Computed values

| compound | functional | remark | result |
|---|---|---|---|
| cubic RuAl (111)/rhombohedral NiTiO₃ (0001) | r2SCAN+rVV10 | this method failed a lab check: work of separation | work of separation 2.28 J/m² |
| A15 Nb₃Te (110)/rhombohedral RbErO₂ (101̄4) | r2SCAN+rVV10 | this method failed a lab check: work of separation | work of separation 1.50 J/m² |
| orthorhombic Nb₃B₄ (101)/rhombohedral InSe (0001) | r2SCAN+rVV10 | this method failed a lab check: work of separation | work of separation 1.35 J/m² |
| pyrite-type CuS₂ (100)/orthorhombic AgCuS (010) | r2SCAN+rVV10 | this method failed a lab check: work of separation | work of separation 0.59 J/m² |
| Ag (111) coating on C-ended W₂C (110) (ζ-Fe2N type) | r2SCAN+rVV10 | - | work of separation 2.03 J/m²; work of adhesion (at most twice the metal's surface energy) 2.03 J/m²; contact angle 50 degrees; spacing 2.11 Å |
| CoAl (110) coating on Si-ended Mo₅Si₃ (110) (W5Si3 type) | r2SCAN+rVV10 | - | work of separation 3.56 J/m²; work of adhesion (at most twice the metal's surface energy) 3.56 J/m²; contact angle 71 degrees; spacing 1.71 Å |
| cubic PbS (100)/rock-salt NiO (100) | r2SCAN+rVV10 | - | work of separation 0.97 J/m²; shortest distance across 2.62 Å; interface dipole -0.75 eV |
| tetragonal CuAl₂ (110)/rhombohedral InGaZnO₄ (112̄0) | r2SCAN+rVV10 | this method failed a lab check: work of separation | work of separation 1.96 J/m² |
| cubic CdSe (110)/orthorhombic Sr₂SnS₄ (100) | r2SCAN+rVV10 | - | work of separation 0.70 J/m²; shortest distance across 2.61 Å; interface dipole 1.42 eV |
| V (110) coating on LaOCl (001) (matlockite type) | r2SCAN+rVV10 | this method failed a lab check: a work of adhesion's change between two substrates | work of separation 0.94 J/m²; work of adhesion (at most twice the metal's surface energy) 0.94 J/m²; contact angle 133 degrees |
| orthorhombic CoGe₂ (110)/tetragonal PdSe (001) | r2SCAN+rVV10 | this method failed a lab check: work of separation | work of separation 1.98 J/m² |
| cubic ScS (100)/monoclinic Al₂O₃ (100) | r2SCAN+rVV10 | this method failed a lab check: work of separation | work of separation 0.38 J/m² |
| orthorhombic TiGe₂ (010)/WC-type MoP (0001) | r2SCAN+rVV10 | - | work of separation 3.95 J/m²; shortest distance across 2.46 Å; contact potential 0.41 eV |
| Pd (111) coating on CaZrO₃ (001) (orthorhombic perovskite type) | r2SCAN+rVV10 | this method failed a lab check: a work of adhesion's change between two substrates | work of separation 1.35 J/m²; work of adhesion (at most twice the metal's surface energy) 1.35 J/m²; contact angle 107 degrees |
| ZrSi2-type HfGe₂ (010)/orthorhombic AlGaN₂ (100) [wurtzite (11-20)] | r2SCAN+rVV10 | this method failed a lab check: work of separation | work of separation 2.65 J/m² |
| Imm2 Cu2GeTe3(010) on I41/amd ZrSiO4(100) | r2SCAN+rVV10 | this method failed a lab check: work of separation | work of separation 0.54 J/m² |
| cubic LaRh₂ (100)/monoclinic AlGa₃N₄ (010) [wurtzite (11-20)] | r2SCAN+rVV10 | this method failed a lab check: work of separation | work of separation 2.47 J/m² |
| bcc Na (110)/hexagonal WN (101̄0) | r2SCAN+rVV10 | - | work of separation 1.32 J/m²; shortest distance across 2.30 Å; contact potential -2.12 eV |
| rhombohedral Ca₂PI (101̄4)/cubic ZnS (110) | r2SCAN+rVV10 | - | work of separation 0.49 J/m²; shortest distance across 2.37 Å; interface dipole -1.03 eV |
| F-43m GaAs(110) on P-4m2 InGaAs2(100) [zincblende (110)], fit 3 | r2SCAN+rVV10 | - | work of separation 0.92 J/m²; shortest distance across 2.45 Å; interface dipole -0.02 eV |
| monoclinic BaBiO₃ (111)/cubic SnTe (110) | r2SCAN+rVV10 | - | work of separation 1.37 J/m²; shortest distance across 2.03 Å; interface dipole -0.03 eV |
| Pt (001) coating on SnO₂ (101) (rutile type) | r2SCAN+rVV10 | this method failed a lab check: a work of adhesion's change between two substrates | work of separation 2.06 J/m²; work of adhesion (at most twice the metal's surface energy) 2.06 J/m²; contact angle 100 degrees |
| I4/mmm Pt2Si(101) on P63/mmc ScTe(10-10) | r2SCAN+rVV10 | - | work of separation 1.27 J/m²; shortest distance across 2.52 Å; contact potential 1.46 eV |
| fcc Co (111)/tetragonal BaZrN₂ (001) | r2SCAN+rVV10 | this method failed a lab check: work of separation | work of separation 0.93 J/m² |